First-principles data

At the r²SCAN+rVV10 level, Sm4N2S3 (space group C2/m) (remark: 4f moments left out) shows a magnetic moment of 0.00 μB per atom.
According to hybrid DFT (HSE06), SrLaAlO4 (space group Cmcm) has a calculated least direct gap of 4.60 eV.
At the PBE0 level, Cs2ZrF6 (space group P-3m1) shows a magnetic moment of 0.00 μB per atom.
According to DFT (r2SCAN), cubic potassium metaaluminate has a density of 2.56 g/cm³ and an energy above competing phases of 80 meV/atom.
According to DFT (PBE), LiSiBO4 (space group Pc) has a density of 2.68 g/cm³, an energy above competing phases of 6 meV/atom and a cohesive energy of 6.12 eV/atom.
At the DFT (r2SCAN) level, ScBe2Ge2 (space group P-3m1) shows a magnetic moment of 0.00 μB per atom.
According to DFT (r2SCAN), ZrIrSn (space group P-62c) has a density of 11.59 g/cm³, an energy above competing phases of -159 meV/atom, a cohesive energy of 6.19 eV/atom and a states at Fermi level of 0.42 per eV per atom.
According to DFT (r2SCAN), Li2CdGe (space group I4/mmm) has a density of 4.99 g/cm³, a cohesive energy of 2.28 eV/atom and a states at Fermi level of 0.20 per eV per atom.